When a Ga atom (bonded to 5 O; 2.71 Å from the defect) at an O vacancy (charge +2; the missing O was bonded to 1 In, 1 Ga and 1 Zn; nearest metals Ga at 2.3 Å, In at 2.5 Å, Zn at 2.7 Å, Ga at 2.7 Å and Ga at 3.2 Å) in amorphous InGaZnO4 is calculated with LAK on r²SCAN geometries (remark: such values missed their lab check; a learned potential made the glass), the ⁷¹Ga quadrupolar coupling constant C_Q is 16.3 MHz. We ran LAK on r²SCAN geometries on a Ga atom (bonded to 4 O; 2.95 Å from the defect) at an O vacancy holding one H (charge -1; as H on metal; the missing O was bonded to 3 Ga; nearest metals Ga at 1.7 Å, Ga at 1.8 Å, Ga at 2.5 Å, Ga at 3.0 Å and Ga at 3.7 Å) in a-Ga2O3 (remark: such values missed their lab check; a learned potential made the glass; metals trap two of the electrons, and in HSE06 such forms are almost never as stable as charge +1) and found that its ⁷¹Ga quadrupolar coupling constant C_Q is 33.2 MHz.